| formula | symmetry | system | theory | remark | result |
|---|---|---|---|---|---|
| Mg3PbZn2S6 | P1 | - | PBEsol0 | - | theoretical smallest direct gap 3.719 eV |
| RuFeP4 | P2/m | -1% biaxial strain in the (001) plane | DFT (r2SCAN) | - | volume 13.4 Å³/atom |
| α-cristobalite SiO2 | P41212 | +4.5% shear strain between [001] and [110] | rMS-RPBEl | - | hole mass (harmonic mean over directions) 1.671 m_e; energy relative to the unstrained cell 7.717 meV/atom; shear stress 3.481 GPa |
| CsTlLi₂Br₄ | I-42m | - | DFT-LDA | doubtful | electron effective mass 0.54 m_e |